r²SCAN gives V<sub>In</sub><sup>×</sup> (site 1 of 3) in Sc<sub>3</sub>In<sub>5</sub> [Cmmm, no. 65] (supercell size: 32 atoms, chemical potential limit: Sc-rich) a formation energy E<sub>f</sub> of 0.2 eV.
PBEsol gives V<sub>Ba</sub><sup>×</sup> in BaPd<sub>2</sub>Ag<sub>4</sub> [I4/mmm, no. 139] (28-site supercell, all Δμ = 0 relative to the elemental phases) a formation energy E<sub>f</sub> of 2.6 eV.
AM05 predicts that Ag<sub>S</sub><sup>×</sup> in NaAg<sub>3</sub>HfS<sub>4</sub> [P-43m, no. 215] (36-site supercell, all Δμ = 0 relative to the elemental phases) (remark: doubtful: it includes the strain energy of another functional's geometry) has a formation energy E<sub>f</sub> of 4.4 eV.
optB86b-vdW predicts that V<sub>Y</sub><sup>×</sup> in YFeGe<sub>2</sub> [R-3m, no. 166] (32-site supercell, all Δμ = 0 relative to the elemental phases) (remark: not the ground state; doubtful: it includes the strain energy of another functional's geometry) has a formation energy E<sub>f</sub> of 3.7 eV.
SevenNet-l3i5 (machine-learned potential) predicts that Au<sub>Ga</sub><sup>×</sup> in Ba<sub>5</sub>Au<sub>2</sub>Ga [I4/mcm, no. 140] (32-site supercell, all Δμ = 0 relative to the elemental phases) has a formation energy E<sub>f</sub> of -0.5 eV.
SG4 predicts that V<sub>Zn</sub><sup>×</sup> in Zn<sub>3</sub>Ga<sub>5</sub> [R-3m, no. 166] (supercell size: 32 atoms, chemical potential limit: Ga-rich) (remark: doubtful: it includes the strain energy of another functional's geometry) has a formation energy E<sub>f</sub> of 0.5 eV.
HSE06 gives C<sub>i</sub><sup>×</sup> in Ru<sub>2</sub>CoAl<sub>3</sub> [P4/nmm, no. 129] (24-site supercell, all Δμ = 0 relative to the elemental phases) (remark: doubtful: it includes the strain energy of another functional's geometry) a formation energy E<sub>f</sub> of 1.4 eV.
r²SCAN+SOC gives Zr<sub>Ru</sub><sup>×</sup> in Zr<sub>2</sub>RuZn<sub>3</sub> [R-3m, no. 166] (24-site supercell, all Δμ = 0 relative to the elemental phases) a formation energy E<sub>f</sub> of 1.1 eV.
r²SCAN gives V<sub>Co</sub><sup>×</sup> in CoGa<sub>4</sub>Al [I4/mcm, no. 140] (24-site supercell, all Δμ = 0 relative to the elemental phases) a formation energy E<sub>f</sub> of 1.8 eV.
SevenNet-l3i5 (machine-learned potential) predicts that Al<sub>P</sub><sup>×</sup> (next to 3 Al and 1 Ga) in Ga<sub>2</sub>Al<sub>2</sub>NP<sub>3</sub> [R3m, no. 160] (32-site supercell, all Δμ = 0 relative to the elemental phases) has a formation energy E<sub>f</sub> of 3.2 eV.
PBEsol gives V<sub>Mg</sub><sup>×</sup> in CaMgCu [P31m, no. 157] (27-site supercell, all Δμ = 0 relative to the elemental phases) a formation energy E<sub>f</sub> of 1.1 eV.
PET-OMat-S (machine-learned potential) predicts that V<sub>C</sub><sup>×</sup> (next to 2 Hf and 4 Nb) in HfNb<sub>3</sub>C<sub>2</sub>N<sub>2</sub> [Cm, no. 8] (32-site supercell, all Δμ = 0 relative to the elemental phases) has a formation energy E<sub>f</sub> of 1.0 eV.
HSE06+D3(BJ) predicts that V<sub>Te</sub><sup>×</sup> (site 1 of 12) in BiInSb<sub>6</sub>Te<sub>12</sub> [P1, no. 1] (40-site supercell, all Δμ = 0 relative to the elemental phases) (remark: doubtful: it includes the strain energy of another functional's geometry) has a formation energy E<sub>f</sub> of 2.0 eV.
PBEsol gives Sc<sub>Co</sub><sup>×</sup> in Sc<sub>2</sub>CoGa [P4/mmm, no. 123] (32-site supercell, all Δμ = 0 relative to the elemental phases) a formation energy E<sub>f</sub> of 1.9 eV.
PBEsol gives V<sub>Al</sub><sup>×</sup> in ordered Sc<sub>0.5</sub>Al<sub>0.5</sub>N [Pmc2<sub>1</sub>, no. 26] (32-site supercell, all Δμ = 0 relative to the elemental phases) a formation energy E<sub>f</sub> of 6.9 eV.
PET-MAD-S 1.6 (machine-learned potential) gives V<sub>Hf</sub><sup>×</sup> in HfPt<sub>6</sub>Ga [P4/mmm, no. 123] (32-site supercell, all Δμ = 0 relative to the elemental phases) a formation energy E<sub>f</sub> of 5.3 eV.
r²SCAN gives a neutral Co vacancy (site 1 of 2) in Mn4RhCo3 [I4/mmm] (32-atom cell, from the pure elements) a formation energy E<sub>f</sub> of 1.5 eV.
r²SCAN gives V<sub>Zr</sub><sup>×</sup> (site 2 of 5) in HfZr<sub>12</sub>Zn<sub>3</sub> [P4/mmm, no. 123] (32-site supercell, all Δμ = 0 relative to the elemental phases) a formation energy E<sub>f</sub> of 1.6 eV.
optB88-vdW predicts that V<sub>Ni</sub><sup>×</sup> in Ni<sub>4</sub>AuIn [F-43m, no. 216] (24-site supercell, all Δμ = 0 relative to the elemental phases) (remark: doubtful: it includes the strain energy of another functional's geometry) has a formation energy E<sub>f</sub> of 0.6 eV.
r²SCAN predicts that Sb<sub>Rh</sub><sup>×</sup> in LaIrRhSb<sub>2</sub> [P4/nmm, no. 129] (30-site supercell, all Δμ = 0 relative to the elemental phases) has a formation energy E<sub>f</sub> of 1.6 eV.
r²SCAN predicts that F<sub>i</sub><sup>×</sup> in ScMoO<sub>4</sub>F [C2/m, no. 12] (28-site supercell, all Δμ = 0 relative to the elemental phases) has a formation energy E<sub>f</sub> of -0.1 eV.
MACE-MPA-0 (machine-learned potential) gives V<sub>Se</sub><sup>×</sup> in Cd<sub>4</sub>SSe<sub>2</sub>Te [Amm2, no. 38] (32-site supercell, all Δμ = 0 relative to the elemental phases) a formation energy E<sub>f</sub> of 2.3 eV.
HSE06 gives a neutral Al-on-Ni antisite in NiAl12 [Im-3] (52-atom cell, Ni-rich) (remark: doubtful: it includes the strain energy of another functional's geometry) a formation energy E<sub>f</sub> of 1.8 eV.
r²SCAN+SOC gives V<sub>Zr</sub><sup>×</sup> in ordered Zr<sub>0.5</sub>Ti<sub>0.5</sub>Fe [P4/mmm, no. 123] (32-site supercell, all Δμ = 0 relative to the elemental phases) (remark: doubtful: it includes the strain energy of another functional's geometry) a formation energy E<sub>f</sub> of 3.1 eV.
r²SCAN predicts that Zn<sub>Pd</sub><sup>×</sup> in Mg<sub>3</sub>PtPd<sub>2</sub>Zn<sub>3</sub> [P-62m, no. 189] (27-site supercell, all Δμ = 0 relative to the elemental phases) has a formation energy E<sub>f</sub> of 1.2 eV.
OFR2 gives Ga<sub>Al</sub><sup>×</sup> (site 1 of 2) in In<sub>3</sub>GaAl<sub>2</sub>As<sub>6</sub> [Cm, no. 8] (36-site supercell, all Δμ = 0 relative to the elemental phases) (remark: doubtful: it includes the strain energy of another functional's geometry) a formation energy E<sub>f</sub> of 0.3 eV.
r²SCAN gives V<sub>Y</sub><sup>×</sup> in Y<sub>2</sub>Ir<sub>4</sub>GaGe<sub>3</sub> [P-4m2, no. 115] (30-site supercell, all Δμ = 0 relative to the elemental phases) a formation energy E<sub>f</sub> of 4.4 eV.
HSE06 gives V<sub>O</sub><sup>×</sup> in lithium gallate (LiGaO<sub>2</sub>) [I-42d, no. 122] (32-site supercell, all Δμ = 0 relative to the elemental phases) (remark: doubtful: it includes the strain energy of another functional's geometry) a formation energy E<sub>f</sub> of 4.4 eV.
BEEF-vdW gives Se<sub>i</sub><sup>×</sup> in La<sub>5</sub>PSe<sub>4</sub> [I4/mmm, no. 139] (30-site supercell, all Δμ = 0 relative to the elemental phases) (remark: doubtful: it includes the strain energy of another functional's geometry) a formation energy E<sub>f</sub> of 0.9 eV.
HSE06 predicts that a neutral Ge-on-Si antisite (site 2 of 2) in Pt2Pd4GeSi2 [P1] (27-atom cell, from the pure elements) (remark: doubtful: it includes the strain energy of another functional's geometry) has a formation energy E<sub>f</sub> of 0.7 eV.
PET-OMat-S (machine-learned potential) gives a neutral Ta-on-W antisite (site 1 of 2) in Ta3W2N5 [Amm2] (50-atom cell, from the pure elements) a formation energy E<sub>f</sub> of -1.9 eV.
PET-OMat-S (machine-learned potential) predicts that H<sub>i</sub><sup>×</sup> in ordered Sn<sub>0.25</sub>Ge<sub>0.75</sub> [I-42d, no. 122] (supercell size: 32 atoms, chemical potential limit: Ge-rich) has a formation energy E<sub>f</sub> of 0.9 eV.